Simulation summary

compound, symmetry, system, functional, remark, result
Ru2VIn, Fm-3m, (311) surface, r2SCAN+rVV10, -, surface energy γ 2.67 J m⁻²
MgSn3O7(010) slab, P-1, -, DFT-r2SCAN, -, surface energy γ 1.23 J m⁻²
In2SnO5, Pnma, -, DFT-HSE06, -, calculated smallest direct gap 2.65 eV; calculated electronic band gap E_g with SOC included 2.51 eV
HgGaIO6, P-31c, -, r2SCAN+rVV10, -, calculated energy gap 1.09 eV
KBaZrTaO6, P4/nmm, -, DFT-r2SCAN, -, rigidity modulus 108 GPa; Young's modulus (Y) 269 GPa
ZrFeGe2(001) slab, Pbam, -, DFT-r2SCAN, -, work function φ 4.96 eV
NiReAsO7, P-3, -, r2SCAN+U+rVV10, -, net magnetization 0.00 Bohr magnetons per atom
Mn2As, P-43m, -, DFT-r2SCAN, -, density ρ 6.37 g cm⁻³; formation energy with respect to competing phases 25 meV per atom; atomisation energy per atom 3.45 eV/atom; DOS at the Fermi level 0.41 per eV per atom
V3Mo3Te2Se10, P31m, -, DFT-r2SCAN, -, E_form -0.71 eV/atom
LiPr2Ni2, P4/mbm, -, DFT-r2SCAN, 4f moments left out, net magnetization 0.00 Bohr magnetons per atom
PbTa2O7, C2/c, -, DFT-r2SCAN, -, compression modulus 124 GPa
Be2(BO3)F(0001) slab, R-3c, -, DFT-r2SCAN, -, ionization potential (IP) 9.01 eV